Calculated properties

crystal	space group	functional	remark	ΔEf [eV/atom]
YAgCuGa	F-43m	HSE	doubtful: it includes the strain energy of another functional's geometry	-0.35
BaPbCl	R-3m	rev-vdW-DF2	-	-1.60
CaY2TiP4	P2/m	SCAN+rVV10	doubtful: it includes the strain energy of another functional's geometry	-1.46
PtPd2Ge4	R-3m	LDA	doubtful: it includes the strain energy of another functional's geometry	-0.37
HfSiC2	P63mc	LDA	-	-0.01
Sb2SSe2	Cc	HSE	doubtful: it includes the strain energy of another functional's geometry	-0.12
SrCoHgGa2	P4/mmm	TM	-	-0.26
Y2Hg2In	P4/mbm	GGA-PBEsol	-	-0.57